First-principles data

formula	symmetry	case	method	remark	result
Al2BPAs2	P3m1	-	HISS+SOC	-	calculated smallest direct gap 1.348 eV; hole mass (harmonic mean over directions) 0.277 m_e
monoclinic ZrTi4Ir (100) surface	C2/m	16.1 Å film	LDA	doubtful: it includes the strain energy of another functional's geometry	surface energy 2.48 J/m2
Ru8Ge	C2/m	-	SOGGA	-	density of states within about 0.4 eV of the Fermi level 0.927 states/eV per atom
TiPt2Cu	P4/mmm	(110) surface, 4.6 Å film	LDA	-	density of states within about 0.2 eV of the Fermi level 0.431 states/eV per atom
tetragonal SnGe2SiSe8	P-4	As_Se (next to 1 Ge and 1 Si), 1 in 16	r2SCAN	-	lattice constant a 5.906 Å; lattice constant c 9.843 Å; mean distance from the doped site to its 2 nearest neighbours 2.406 Å; change in volume per atom -0.909 %
Ir2In3	P-3m1	-	MACE-MPA-0 (machine-learned potential)	-	formation energy -0.15 eV/atom
SrCuO6I	P312	(11-20) surface, 5.1 Å film	HSE06	-	ionization energy 7.34 eV
orthorhombic Pd6CuAl2 (001) surface	Fmmm	18.2 Å film	r2SCAN	-	work function 4.81 eV
Sr2FeTaO6	Fm-3m	neutral O vacancy, 30-atom cell, from the pure elements	PBEsol	not the ground state	formation energy 4.06 eV
hexagonal YRh2Zn3	P6/mmm	Al_Zn, 1 in 18	PBEsol	-	density of states within about 0.4 eV of the Fermi level 0.634 states/eV per atom
monoclinic Ti3In2Se6	C2/m	-	GAM	doubtful: it includes the strain energy of another functional's geometry	formation energy -0.48 eV/atom
trigonal SnPt2Se6	P-31m	ultrathin sheet, 2 layers	r2SCAN+D3(BJ)	-	calculated smallest direct gap 1.391 eV
triclinic BaCu2Sb2Se6	P-1	-	PET-OMat-S (machine-learned potential)	-	formation energy -0.48 eV/atom
In3GaP4	P-4m2	neutral In vacancy (site 1 of 2), 32-atom cell, from the pure elements	WC	doubtful: it includes the strain energy of another functional's geometry	formation energy 4.24 eV
monoclinic ZrTiTe3 (010) surface	P2_1/m	9.5 Å film	r2SCAN	-	work function 4.56 eV
tetragonal La2AgAu3Sn4	P-4m2	V_Au⁰ (5-fold site), 30-atom cell, from the pure elements	optPBE-vdW	doubtful: it includes the strain energy of another functional's geometry	formation energy 0.28 eV
hexagonal Mg6MnGa2	P-62m	-	HSE06	not the ground state; doubtful: it includes the strain energy of another functional's geometry	formation energy -0.02 eV/atom
tetragonal Li2BaAs2	I4/mmm	-	PBEsol	-	formation energy -0.89 eV/atom
hexagonal LaPt2Ga	P6_3/mmc	-	r2SCAN	-	density of states within about 0.2 eV of the Fermi level 0.450 states/eV per atom
monoclinic HgSb2SeSCl2	Cm	-	PBEsol	-	shear modulus (Hill average) 8.46 GPa; Young's modulus (Hill average) 22.10 GPa; highest zone-centre vibration of the computed cell 286.4 cm⁻¹; Poisson's ratio (Hill average) 0.306; longitudinal speed of sound in a polycrystal 2.339 km/s; transverse speed of sound in a polycrystal 1.237 km/s
monoclinic Pb4SnSTe4	Cm	As_Te (site 4 of 4), 1 in 12	r2SCAN+rVV10	-	substitution energy 0.97 eV
chalcopyrite ZnSnAs2	I-42d	Ni_Zn, 1 in 8	r2SCAN	-	lattice constant a 5.851 Å; lattice constant c 11.69 Å; mean distance from the doped site to its 4 nearest neighbours 2.317 Å; change in volume per atom -1.093 %
orthorhombic HfTi2O (100) surface	Cmmm	11.4 Å film	r2SCAN	-	density of states within about 0.2 eV of the Fermi level 0.764 states/eV per atom
tetragonal Sc2HfPt9	P4/mmm	V_Sc⁰, 24-atom cell	LDA	-	density of states within about 0.4 eV of the Fermi level 0.705 states/eV per atom